According to r²SCAN, an O atom (bonded to 1 Ga and 2 Zn; 3.00 Å from the defect) at an O vacancy (charge 0; the missing O was bonded to 2 Ga and 2 Zn; nearest metals Ga at 1.4 Å, Ga at 1.6 Å, Zn at 2.1 Å, Zn at 2.5 Å and Zn at 3.3 Å) in In-Ga-Zn oxide (amorphous, 1:3:6 metal atomic ratio) (remark: not checked against measurements; a learned potential made the glass; with the core hole its sign may differ) has an O 1s binding energy shift without final-state effects, relative to the O average in the defect-free film of -0.21 eV and an initial-state ΔBE(O 1s) vs. the same atom without the defect of -0.28 eV.
At the PBEsol (partly with r2SCAN force constants) + T-matrix and Boltzmann transport level, a Zr-for-Zn substitution in wurtzite ZnO (charge +2, no free-carrier scattering, 1e20 defects/cm³, 300 K, relaxation-time approximation) (remark: the same calculation in r2SCAN missed its lab check on dopants that give free carriers; the defect's scattering is probably a little low; the change in the bonds probably reaches beyond the atoms calculated) shows a ν at 50% cumulative κL of 2.2 THz and a phonon MFP Λ at κ_cum/κL = 50% of 65 nm.
According to PBEsol on HSE06 geometries, H at an interstitial site in α-quartz GeO2 (P3_121) (charge 0, spin 1/2, about C1 symmetry, nucleus: O with 2 Ge at 1.74 to 1.76 Å, 3.17 Å from the atom with the most spin) (remark: this charge is never the stable one) has an isotropic hyperfine parameter a for ¹⁷O of -25.2 MHz, an anisotropic ¹⁷O hyperfine coupling constant b (A∥ = a + 2b) of -0.67 MHz, a ¹⁷O CQ of -7.48 MHz and a net spin within the atom's Voronoi cell of 0.020 electrons.
According to HSE06 on r2SCAN+rVV10 geometries, a free-standing HfO2 slab (parent phase: monoclinic P21/c, orientation: (100), cation layers: 6) (with 2 × (O replaced by 2 F) on each face per 27 Å² cell) (remark: not checked against measurements) has a surface energy γ (mean of both faces, relative to the crystal and free HF and H2O at 0 K) of -0.81 J/m^2, a relative energy (references: monoclinic P21/c bulk, free HF and free H2O, 0 K) of -229.6 meV per cation, a ΔE per O → 2 F exchange vs. the bare slab (HF in, H2O out, negative if favorable) of -2.235 eV, a magnitude of the vacuum-level step across the film of 0.00 eV and an ionization potential change ΔI compared with the bare slab (bulk valence band top to vacuum level, both faces averaged) of -0.39 eV.
At the LAK on r2SCAN geometries level, an O atom (bonded to 1 In, 2 Ga and 1 Zn; 2.75 Å from the defect) at interstitial H (charge -1; as H on metal; nearest metals Ga at 1.7 Å, Zn at 1.7 Å, Ga at 3.0 Å, In at 3.3 Å and Ga at 3.4 Å) in glassy InGaZnO4 (remark: such values missed their lab check; a learned potential made the glass; the structure isn't a minimum in HSE06; usually not the lowest form at this charge) shows a ¹⁷O QCC (C_Q) of -2.95 MHz.
At the r2SCAN+rVV10 level, a freestanding (210)-oriented antipolar Pbca ZrO2 thin film with a thickness of 7 cation layers (indexed on a 10.1 × 5.3 × 5.1 Å cell, bare) (remark: not checked against measurements) shows an average bond distance in metal layer 7 counting from the face with the higher vacuum energy of 2.076 Å.
At the r2SCAN+rVV10 level, the reaction O-H* + O-Sn(NMe2)3* → (O)2Sn(NMe2)2* + HNMe2 (later ligand exchange; following O-H* + Sn(NMe2)4 → O-Sn(NMe2)3* + HNMe2; the grafted Sn is bonded to one O of the surface) on non-crystalline SiO2 with 4.1 surface OH per nm² (1.45 nm² cell) (remark: one patch of a glass that a learned potential made) shows a QTAIM (Bader) charge of the reacting O atom at the transition state of -1.54 e, a QTAIM (Bader) charge of the reacting H atom at the transition state of 0.55 e, a QTAIM (Bader) charge of the reacting Sn atom at the transition state of 2.24 e and a QTAIM (Bader) charge of the reacting N atom at the transition state of -1.20 e.
At the RPBE//rev-vdW-DF2 level, NH3* → NH2* + H* on EtCp-precovered Ru(0001) (1.3 EtCp/nm²) (1.59 nm² cell) shows an energy barrier for the surface reaction from the adsorbed initial state of 1.45 eV and a reverse activation barrier from the separately adsorbed products of 1.51 eV.
At the r²SCAN level, a S-for-C substitution in 4H-SiC (P6_3mc) (in its lowest form at each charge) (remark: not checked against measurements) shows a lowest principal value of the force dipole tensor at defect charge q = 0 (positive when it dilates the crystal) of 13.8 eV, a middle principal value of the elastic dipole tensor Pij at q = 0 (positive = expands the crystal) of 14.7 eV and a maximum eigenvalue of the elastic dipole tensor Pij for q = 0 (positive = expansive) of 19.2 eV.
According to r2SCAN with semicore states, an O atom (bonded to 3 Ga at 1.85 to 2.08 Å) in glassy Ga2O3 (defect-free, quenched sample 1) (remark: such values missed their lab check; a learned potential made the glass) has a ¹⁷O QCC (C_Q) of 4.36 MHz.
At the HSE level, interstitial O in a non-crystalline In-Ga-Zn mixed oxide (In:Ga:Zn = 2:1:3 by moles of metal) (at a site where it rests at charge 0 as a peroxide ion, with O bonded to Zn at 1.99 Å, Zn at 2.01 Å, Zn at 2.41 Å, and O bonded to Zn at 2.05 Å, Zn at 2.18 Å, In at 2.27 Å, Fermi level at the conduction band minimum, against ½O2) (remark: a learned potential made the glass; not checked against measurements, and a related check on crystals missed; one site in one model; includes a lasting rearrangement of the glass) shows a formation energy in charge state 0 of 0.87 eV and a formation energy in charge state -2 of -0.19 eV.
At the GGA-PBEsol level, Pt on Rh's site at the 1/2⟨110⟩ 60° dislocation in Rh (Fm-3m) (Burgers vector 1/2⟨110⟩, line along ⟨110⟩, glide plane (111), one defect per 8.0 Å of line) shows a Pt nearest-neighbour distance at the dislocation core of 2.61 Å, a Löwdin atomic charge of Pt at the dislocation core of 0.26 e, a core-centre distance of the minimum-energy site of 5.4 Å and an excess Voronoi cell volume at its preferred segregation site in the solute-free core of 7.0 %.
At the PBE0-D3(BJ)/SMD//B3LYP-D4 with no outer waters level, the aqueous half-reaction [VO2F2]⁻ + H2O + H⁺ + e⁻ ⇌ [VOF2(OH)(H2O)]⁻ (remark: the same calculation in ωB97M-V/SMD missed its lab check; the method's mean absolute error on like measurements is 0.38 V) shows an E° vs SHE of 0.43 V.
According to rev-vdW-DF2//r2SCAN+rVV10, the etch step (*Si)2(*SiI)SiI + HI(g) → (*Si)(*SiI)SiI2 + *SiH (HI breaking the Si-Si back bond) on iodine-passivated Si(100)-2×1 surface with one iodine atom on each dimer atom (1.18 nm² cell) (remark: not checked against measurements; includes the strain of a crowded layer) has an adsorption energy E_ads before reaction (negative = exothermic) of -0.24 eV and a product energy relative to the separated reactants of 1.14 eV.
At the optB88-vdW//rev-vdW-DF2 level, the conversion of adsorbed AlH(CH3)2F and adsorbed TaF4 into adsorbed Ta(CH3)F4 and adsorbed AlH(CH3)F on Al-terminated Al3Ta(110) (remark: the same calculation in rev-vdW-DF2 missed its lab check) shows a barrier height from the separately adsorbed reactants of 1.49 eV.
At the B3LYP-D4/C-PCM level, the first transition state in the aqueous cleavage of the Si-N bond of Si(SiH3)(NH2)2-NHSiH3 (a cluster model of silicon-rich nitride) by acid hydrolysis with H3O⁺ (3 further explicit waters, etchant at 1 mol/L, associative path; at this point: Si-O forms) shows an interatomic distance r(Si-N) for the bond to the departing group of 1.711 Å, a magnitude of the imaginary vibrational frequency of 59 cm-1, a d(Si–O) of the forming bond of 2.563 Å and an angle between the forming bond and the leaving-group bond of 80 deg.
At the rev-vdW-DF2 level, Cl_ads on C54-TiSi2(111) with Si termination and a preadsorbed Si areal density of 13.2 nm⁻² (1.36 nm² cell) (remark: the surface itself rearranges; an adsorbed state may be short-lived; the search may have missed a lower arrangement of the layer) shows a Bader net charge Q_ads of -0.74 e, a work function shift upon adsorption of -0.12 eV and a top harmonic vibrational frequency of the adsorbed species of 320 cm-1.
At the r2SCAN+rVV10 level, Hf(NMe2)4 adsorbed on θ-TaN(0001), with a full layer of NH in the places of the next N (coverage 1.12 per nm², intact) (remark: an idealized termination) shows a sum of the net atomic Bader charges over the adsorbate of 0.01 e and a Δφ upon adsorption of 0.03 eV.
According to r2SCAN+rVV10, lone V atom on a substrate-free h-BN monolayer having a single vacancy at an N site (remark: this method missed its lab check; the top is a crossing of two electronic states) has a saddle-point energy for passing through, measured from the free-atom limit of -0.88 eV, a ΔETS for passing through the sheet (ref. bulk V) of 4.04 eV and an energy of the penetration transition state referenced to the adatom on the pristine sheet of -0.21 eV.
At the r²SCAN level, O interstitial at the coincidence-site interface between Si-terminated NiSi2(111) and Ta-terminated WC-type TaN(0001) (one solute atom per 0.88 nm², matched at 7:12 surface cells, rotated by 10.9°, TaN strained by -1% and -1%) (remark: this method missed its lab check; an idealized interface, with no sites tried inside the TaN; the host has moments that may be an artifact; the conductor would break within itself first) shows a ΔW_sep per solute atom (Rice-Wang), solute on the TaN fracture surface, negative for embrittlement of -2.70 eV and a shift in the work of separation per unit interface area due to segregation, for cleavage leaving the solute on TaN of -0.49 J/m^2.
At the LAK on r2SCAN geometries level, an O atom (bonded to 1 Ga and 3 Zn; to 1 Ga and 2 Zn without the defect; 3.96 Å from the defect) at an O vacancy holding two H (charge +2; as one H on metal and a hydroxyl; the missing O was bonded to 1 Ga and 3 Zn; nearest metals Ga at 1.7 Å, Zn at 2.1 Å, Zn at 2.2 Å, Zn at 2.7 Å and Ga at 3.0 Å) in In-Ga-Zn oxide (amorphous, 1:3:2 metal atomic ratio) (remark: such values missed their lab check; a learned potential made the glass; includes a lasting rearrangement of the glass; the sign means little, as η is near 1) shows a ¹⁷O QCC (C_Q) of 2.60 MHz.
At the RPBE//r2SCAN+rVV10 level, the etch step (*N)2(*NH)SiBr + HF(g) + H2O(g) → (*N)2SiBrF···*NH2 + H2O(g) (HF adding across the Si-N back bond (to *NH), with H2O as the proton's relay) on β-Si3N4(0001) with NH2 and NH coverages of 6.0 and 6.0 nm⁻² (1.50 nm² cell) (remark: r2SCAN+rVV10 missed its lab check on barriers; other bonds change too; the product isn't quite the equation's) shows a reverse barrier from the adsorbed products of 2.32 eV.
According to scalar-relativistic r2SCAN, an isolated Kr⁰–Au⁰ atom pair (lowest electronic state found) has an energy of the highest occupied orbital at an internuclear distance of 2.4 Å of -5.24 eV, an energy of the highest occupied orbital at an internuclear distance of 2.6 Å of -5.50 eV, an energy of the highest occupied orbital at an internuclear distance of 2.8 Å of -5.72 eV and an energy of the highest occupied orbital at an internuclear distance of 3 Å of -5.90 eV.
According to HSE06 on r2SCAN+rVV10 geometries, polar orthorhombic (Pca21) Hf0.5Zr0.5O2 with Zn on 3.12% of the cation sites and compensating vacancies on 1.56% of the O sites (stress-free, one quasi-random Zr16Hf15ZnO63 cell, lowest unconstrained path found for polarization reversal in 32 formula units) (remark: not checked against measurements) has an energy barrier for polarization reversal of 37.2 meV per formula unit.